Calculated properties

m-HfO₂, lanthanum incorporated on the hafnium sublattice, net magnetization 3 μB (q = +2), 2 μB (q = +1) | DD-r2SCAN + one-dimensional multiphonon theory with HSE06 coupling (remark: the same atoms are lower as another defect; the host also self-traps holes; from an extrapolated curve; such values missed their lab check badly, and real capture can be far faster) | direct multiphonon capture cross-section at 300 K (hole capture at charge +1) 5.1e-17 cm²
GaSb (gallium antimonide) (F4̄3m), (111) coherent twin boundary, twinned by rotation, not reflection, both in-plane axes shortened by 2% | PBEsol on r2SCAN geometries | step in an electron's potential energy across the fault (going towards the cation face) -0.014 eV
gaseous Ir(CO)(NH3), name: ammine(carbonyl)iridium | ωB97X-D3(BJ) | zero-point energy 1.275 eV | lowest harmonic wavenumber 27 cm-1 | highest harmonic wavenumber 3608 cm-1
interstitial O at the asymmetric 77° grain boundary (9 -5 -4 -3)/(-3 8 -5 -7) in hcp Ru, site ranked 60 of 116 from the most stable by a learned potential, 1.09 solute atoms per nm² | PBEsol + Landauer transport (remark: the same calculation in r2SCAN missed its lab check on pure metals' clean boundaries) | specific resistance added to the clean boundary's 0.093 fΩ m² | specific resistance 0.799 fΩ m² | mean electron reflection probability (incident from the (9 -5 -4 -3) grain) 54.2 % | mean electron reflection probability (incident from the (-3 8 -5 -7) grain) 57.6 % | Landauer conductance per area 0.6992 ×10¹⁵ S/m²
gas-phase reaction La(OiPr)3 → La(OiPr)2 + OiPr | ωB97M(2)//PBE0-D3(BJ) (remark: not checked against measurements) | bond dissociation enthalpy at 298 K 448.8 kJ/mol
melt-quenched amorphous InGaZnO₄ (quench rate 3 K/ps), Zn atom (bonded to 4 O; to 5 O without the defect; 2.53 Å from the defect) at an O vacancy (charge +2; the missing O was bonded to 1 In, 1 Ga and 2 Zn; nearest metals Ga at 1.9 Å, In at 2.1 Å, Zn at 2.5 Å, Zn at 2.5 Å and In at 3.7 Å) | r²SCAN (remark: such values missed their lab check; a learned potential made the glass) | quadrupole coupling C_Q of ⁶⁷Zn 16.2 MHz | field-gradient asymmetry η 0.14
TiAl (P4/mmm), randomly placed Al vacancies, 2.9 per 100 lattice sites, or 6% of the Al sites, atoms at rest, averaged over directions | LDA + Kubo-Greenwood on PBEsol geometries (remark: not checked against measurements; the extrapolation to zero broadening is over 20% unsure) | residual resistivity 24.0 μΩ cm | residual resistivity per defect concentration 8.2 μΩ cm per % of sites
CoSi(100) slab, Co/Si-terminated, with adsorbed atomic Cl | RPBE//rev-vdW-DF2 (remark: the same calculation in rev-vdW-DF2 missed its lab check) | adsorption energy (negative if bound) -3.01 eV | formation energy (against HCl(g) and H2(g)) -0.81 eV
vacancy-compensated K-doped Pca2₁ ZrO₂, K on 6.25% of cation sites and vacancies on 4.69% of O sites, 0 GPa, Zr₃₀K₂O₆₁ quasirandom supercell, single configuration | r2SCAN+rVV10 (remark: a more distorted form of the stress-free polar phase is lower) | density 5.736 g/cm³ | effective polar phonon frequency 300 cm-1
intermetallic LuRu (Pm3̄m) | TASK (remark: not checked against measurements) | Fermi surface area summed over both spins 43.5 Å⁻² | mean Fermi velocity 8.32 ×10⁵ m/s | density of states at the Fermi level 0.707 states/(eV atom)
Ca₄Zr₃O₁₀ in the Ruddlesden-Popper structure, stress-free, space group P21/c, the ideal Ruddlesden-Popper cell's axes a ≤ b, single domain at 0 K and fixed strain | DFT-LDA (remark: the Ruddlesden-Popper cell can't hold tilts that may lower it) | static permittivity along a 25.6 | static permittivity along b 25.6 | static permittivity along c 23.7
reaction of the SiO₂ model cluster Si(OH)₃-OSiH₃ with two molecules of HF in water that breaks the Si–O bond, extra explicit H2O: 3, etchant: 1 mol/L, preassociated, mechanism: associative | ωB97M-V/C-PCM//B3LYP-D4 (remark: this method missed its lab check) | Gibbs energy barrier at 25 °C (largest rise from the reactants or any minimum reached first) 66.3 kJ/mol | log10 of the Eyring rate per bond in s⁻¹ (25 °C, 1 mol/L of preassociated etchant) 1.2
adsorbate-free Cu₂O(111), ordered monolayer of the carboxylic acid C12H22O2 (R-COOH → RCOO* + H*, R = undec-10-enyl, H* on a surface anion) | BEEF-vdW on rev-vdW-DF2 geometries (remark: not checked against measurements; a non-stoichiometric surface may be more stable; a small difference, which magnifies errors; at one density or more, not every molecule is bonded to the surface; at one density or more, protons moved, so the layer isn't quite the equation's product; at one density or more, includes a rearrangement of the surface) | reaction energy per added molecule (on going from 3.23 to 4.84 per nm², negative if favourable) -0.8 eV
vacancy-compensated Cr-doped Pca2₁ Hf₀.₅Zr₀.₅O₂, Cr on 12.5% of cation sites and vacancies on 3.12% of O sites, mechanically free, single Hf₁₄Zr₁₄Cr₄O₆₂ SQS, monodomain, long axis as 1, polarization as 3, sign of P taken from the fluorite reference | DFT-LDA (remark: not checked against measurements) | piezoelectric constant e33 -2.05 C/m² | piezoelectric constant e31 -0.92 C/m² | piezoelectric constant e32 -1.29 C/m² | piezoelectric constant e15 -0.02 C/m² | piezoelectric constant e24 0.64 C/m²
amorphous Ga2O3, O atom (bonded to 3 Ga; 2.77 Å from the defect) at an O vacancy holding two H (charge +2; as one H on metal and a hydroxyl; the missing O was bonded to 3 Ga; nearest metals Ga at 1.8 Å, Ga at 1.8 Å, Ga at 2.6 Å, Ga at 3.1 Å and Ga at 3.5 Å) | r²SCAN (remark: not checked against measurements; a learned potential made the glass; without the cell's charged background, about 0.2 eV higher per unit of positive charge; with the core hole its sign may differ) | initial-state O 1s binding-energy shift (relative to its element's mean in the defect-free film) 0.43 eV | initial-state O 1s binding-energy shift (relative to the same atom without the defect) 0.23 eV
the gas-phase dissociative ionization e⁻ + RhCp(C2Me2)(CO) → RhCp(C2Me2) + CO⁺ + 2 e⁻, C2Me2: 2-butyne | ωB97M-V//ωB97X-D3(BJ) (remark: not checked against measurements) | thermochemical threshold energy at 0 K 15.36 eV